First-principles data

MACE-MPA-0 (machine-learned potential) gives rhombohedral Ti₃In₂(10-11) (space group R-3m, rhombohedral) (3.9-Å-thick slab) a surface energy of 1.24 J m⁻².

DFT-PBEsol predicts that tetragonal HfZrCSi(110) (space group P4/mmm, tetragonal) (10.0-Å-thick slab) has a surface energy of 1.07 J m⁻².

r²SCAN+SOC gives tetragonal W₅As₄(110) (space group I4/m, tetragonal) (20.3-Å-thick slab) (remark: doubtful: it includes the strain energy of another functional's geometry) a surface energy of 1.04 J m⁻².

r²SCAN+D4 gives monoclinic In₃BAs₂Sb₂(010) (space group Cm, monoclinic) (8.4-Å-thick slab) (remark: doubtful: it includes the strain energy of another functional's geometry) a surface energy of 0.54 J m⁻².

WC gives the (010) surface of PdIn2 (space group Fddd) (9.8 Å film) (remark: doubtful: it includes the strain energy of another functional's geometry) a surface energy of 0.93 J m⁻².

HISS gives tetragonal BaMgGa₃(100) (space group I-4m2, tetragonal) (11.3-Å-thick slab) (remark: doubtful: it includes the strain energy of another functional's geometry) a surface energy of 0.82 J m⁻².

r²SCAN+rVV10 predicts that the (001) surface of MgZnSi2O6 (space group C2/c) (9.9 Å film) has a surface energy of 1.51 J m⁻².

PET-OMAD-S+D3(BJ) (machine-learned potential) predicts that orthorhombic K₂CuNbSe₄(010) (space group Fddd, orthorhombic) (16.7-Å-thick slab) has a surface energy of 0.48 J m⁻².

DFT-HSE06 predicts that tetragonal Ba₃Mg₂Zn(101) (space group P4/mmm, tetragonal) (11.7-Å-thick slab) (remark: doubtful: it includes the strain energy of another functional's geometry) has a surface energy of 0.49 J m⁻².

DFT-HSE06 gives the (11-20) surface of FeIr2Pd (space group R-3m) (4.0 Å film) (remark: doubtful: it includes the strain energy of another functional's geometry) a surface energy of 2.37 J m⁻².

AM05 gives rhombohedral Pb₄SnSe₄Te(11-20) (space group R-3m, rhombohedral) (8.7-Å-thick slab) (remark: doubtful: it includes the strain energy of another functional's geometry) a surface energy of 0.29 J m⁻².

DFT-PBEsol gives the (10-10) surface of Ti2TaRu6Al3 (space group P-3m1) (11.1 Å film) a surface energy of 2.90 J m⁻².

PET-OMat-S (machine-learned potential) gives tetragonal BaMg₂AuZn(100) (space group I4mm, tetragonal) (4.5-Å-thick slab) a surface energy of 0.57 J m⁻².

DFT (LDA) gives tetragonal LaAu₂Ag₂(100) (space group I4/mmm, tetragonal) (6.0-Å-thick slab) (remark: doubtful: it includes the strain energy of another functional's geometry) a surface energy of 1.26 J m⁻².

DFT-PBEsol predicts that the (010) surface of Y6Bi5Te (space group C2/m) (13.2 Å film) has a surface energy of 1.09 J m⁻².

r²SCAN+SOC predicts that hexagonal Mg₄PtPdGe₂(11-20) (space group P-6m2, hexagonal) (10.9-Å-thick slab) (remark: doubtful: it includes the strain energy of another functional's geometry) has a surface energy of 0.94 J m⁻².

r²SCAN+SOC gives tetragonal CaPt₃P(100) (space group I4mm, tetragonal) (4.0-Å-thick slab) a surface energy of 1.22 J m⁻².

DFT (LDA) gives tetragonal CaPdAgSi₂(100) (space group I-4m2, tetragonal) (4.2-Å-thick slab) (remark: doubtful: it includes the strain energy of another functional's geometry) a surface energy of 1.33 J m⁻².

DFT-HSE06 predicts that tetragonal Ca₂MgCu₄(101) (space group I4/mcm, tetragonal) (9.0-Å-thick slab) (remark: doubtful: it includes the strain energy of another functional's geometry) has a surface energy of 0.80 J m⁻².

PET-OMAD-S (machine-learned potential) predicts that tetragonal SrPd₂P₄(100) (space group I4/mmm, tetragonal) (10.3-Å-thick slab) has a surface energy of 0.66 J m⁻².

PET-OMat-S (machine-learned potential) gives tetragonal ThIrSi₃(100) (space group I4mm, tetragonal) (6.4-Å-thick slab) a surface energy of 1.30 J m⁻².

DFT-HSE06 predicts that tetragonal MgScHfFe(110) (space group P4mm, tetragonal) (4.3-Å-thick slab) (remark: doubtful: it includes the strain energy of another functional's geometry) has a surface energy of 1.46 J m⁻².

DFT-PBEsol predicts that tetragonal NbAu₄(101) (space group I4/m, tetragonal) (10.5-Å-thick slab) has a surface energy of 1.55 J m⁻².

HISS gives orthorhombic LaRhIn₂(001) (space group Cmcm, orthorhombic) (11.9-Å-thick slab) (remark: doubtful: it includes the strain energy of another functional's geometry) a surface energy of 1.29 J m⁻².